Computed values

## Ga₂Al₃PSb₄ (space group #160)
HSE06 hybrid DFT results
theoretical smallest direct gap: 0.641 eV

## VGaO₃ (space group #148), on the lattice of VAlO3
r2SCAN meta-GGA results
lowest optical phonon at the zone centre (negative if imaginary): 191.8 cm⁻¹

## Zr₃Cd₃Cu₂ (space group #189), on the lattice of Zr3Au3Cu2
HSE06 hybrid DFT results
theoretical band gap: 0.00 eV

## Sr3CaAu2Sb2 (space group P-4m2)
GGA-PBEsol results
hole mass (harmonic mean over directions): 0.100 m_e
shear modulus (Hill average): 25.47 GPa
Young's modulus (Hill average): 64.22 GPa
highest zone-centre vibration of the computed cell: 175.3 cm⁻¹
energy of mixing from Sr2AuSb and Ca2AuSb in the Fm-3m structure: 8.285 meV/atom
Poisson's ratio (Hill average): 0.261